DFT results

According to r²SCAN+rVV10, the etch step CH3Cl(g) → CH3 (on 1 N) + Cl (on 1 Ga) (CH3Cl breaking its C-Cl bond) on clean GaN(10-10) surface (0.99 nm² surface cell) (remark: charges from the smooth valence density) has a total QTAIM charge of the gas-derived atoms at the transition state of -0.13 e and a sum of the Bader charges of the atoms from the gas phase (products adsorbed) of -0.27 e.
At the DFT (r2SCAN) level, W (Im-3m, cubic) ((111) biaxial tension, equal in-plane strains, zero out-of-plane normal stress) (remark: past the first instability in r2SCAN) shows a normal stress σ along the in-plane [1-10] direction at the highest point of the stress-strain curve (σ > 0 in tension) of 52.8 GPa, an in-plane normal stress perpendicular to [1-10] at maximum stress (tension positive) of 52.8 GPa, a shortest interatomic distance d(W–W) at the highest stress for pairs that were neighbours before straining of 2.52 angstrom and a longest W–W bond length at peak stress (bonds as defined in the unstrained crystal) of 3.53 angstrom.
According to hybrid DFT (HSE06), substitutional hydrogen on an oxygen site (H_O) in amorphous InGaZnO4 (mean over 7 sites with 1 In + 1 Ga + 1 Zn around the site, Fermi level at the conduction band minimum, against ½O2 and ½H2) (remark: a learned potential made the glass; not checked against measurements; some of its traps are shallow in r2SCAN, and may ionise in a larger cell) has a charged-state formation energy (q = -1) of 4.70 eV.
At the r²SCAN-D4/SMD//B3LYP-D4 level, the cleavage of the B–O bond in the [BF2(OH)-OH]⁻ anion by aqueous HF (microsolvated by 3 extra waters, 1 mol/L etchant, direct reaction without forming an adduct, not the most favorable path found) (remark: this method missed its lab check) shows a maximum Gibbs energy rise from the reactants or any minimum to a later transition state at 25 °C of 63.3 kJ mol⁻¹.
At the DFT (r2SCAN) level, a F–F defect pair (F_O–F_i) in α-quartz SiO2 (P3221, trigonal) (charge 0, C1 symmetry, local vibrational mode: the 2nd highest of 2, in a phonon gap) (remark: may lie within the host's longitudinal optical band) shows a mode KE fraction on one Si (1.59 Å from defect F) of 0.36, a fraction of the mode's kinetic energy on the defect F atom that is farther from its nearest Si of 0.36, a fractional contribution to the mode's kinetic energy from the defect fluorine atom whose nearest silicon neighbour is closer of 0.10, a mode KE fraction on one Si (1.58 Å from defect F) of 0.05 and an inclination of the vibrational motion to the crystallographic c direction for the defect fluorine whose closest silicon is farther away of 52 degrees.
According to ωB97M-V//PBE0-D3(BJ), gaseous Co(CO)4 (10 Pa in N2 diluent (100 Pa)) (remark: not checked against measurements; unsure, as CCSD(T) disagrees) has a log10 of the equilibrium fraction of formula units present as monomers at 100 °C of 0.0, a log10 of the equilibrium fraction of formula units present as monomers at 200 °C of 0.0, a log10 of the equilibrium fraction of formula units present as monomers at 300 °C of 0.0 and a log10 of the equilibrium fraction of formula units present as monomers at 400 °C of 0.0.
At the hybrid DFT (HSE06) level, N on As's site next to interstitial H in zinc-blende GaAs (F-43m) (in its lowest form at each charge) shows a ΔE^f (q = 0, hydrostatic, ΔV/V0 = -1.5%) of -79 meV, a ΔE^f (q = 0, hydrostatic, ΔV/V0 = +1.5%) of 73 meV, a change in defect formation energy at -2% biaxial strain in the (001) plane, most favorable orientation, charge state 0 of -141 meV, a change in defect formation energy at +2% biaxial strain in the (001) plane, most favorable orientation, charge state 0 of 96 meV, a ΔE_form (-1% strain, uniaxial stress ∥ [110], q = 0, most stable orientation) of -77 meV and a ΔE_form (+1% strain, uniaxial stress ∥ [110], q = 0, most stable orientation) of -22 meV.
According to ωB97X-D3(BJ), gaseous HfCl4(C2H4)⁺ (doublet, in loosely held pieces, cation of: tetrachloro(ethylene)hafnium) (remark: DFT may falsely share the charge between the ion's pieces) has an E_ZPE of 1.562 eV.
At the transition-state theory on ωB97M-V//r²SCAN+rVV10 with a CCSD(T) cluster correction level, the reaction Si2H6(g) → SiH3* + SiH3* (dissociative adsorption; SiH3 goes to the Si atom and SiH3 to the Ge atom) at the two atoms of one dimer (bare Si and bare Ge) on otherwise H-saturated Si(001)(2×1) (2.36 nm² surface cell) (remark: r2SCAN+rVV10 missed its lab check on barriers) shows a log₁₀ of the first-order rate constant for reaction from the adsorbed state, in s⁻¹, at 800 °C of 8.6 and a log₁₀ of the first-order rate constant for reaction from the adsorbed state, in s⁻¹, at 1000 °C of 9.1.
According to DD-PBE0, amorphous gallium zinc oxide (Ga:Zn = 1:5 in atomic ratio) with interstitial hydrogen (number of atoms: 150, sample index: 3, Fermi level: CBM, reference: ½H2) (remark: a learned potential made the glass; not checked against measurements) has a site-minimum formation energy, charge +1 of -0.23 eV, a minimum formation energy across sites in the -1 charge state, excluding non-hydride configurations at -1 of -0.01 eV and a formation energy of a hydroxyl with two nearby trapped electrons at the most stable site in charge state -1 of -0.19 eV.
According to LAK + Landauer transport, substitutional Cl on Al sites at the Σ3 (111)[1-10] STGB in CsCl-structured RuAl (1.62 solute atoms/nm²) (remark: the same calculation in r2SCAN missed its lab check on pure metals' clean boundaries; may not be converged) has an additional specific resistance due to the solute of 0.070 fΩ m², a RA of 1.60 fΩ m², a mean electron reflection probability of 68.9 % and a ballistic Landauer conductance per unit area of 0.4308 ×10¹⁵ S/m².
According to r²SCAN+rVV10, a Rh atom occupying a W lattice site in tungstenite (WS2) (P63/mmc, hexagonal) (remark: the spin is unsure) has a number of singly occupied orbitals in the 0 charge state of 1, a number of singly occupied orbitals in the -1 charge state of 0.0 and a Rh site-projected magnetic moment inside the PAW augmentation sphere, defect charge 0 of 0.15 μB.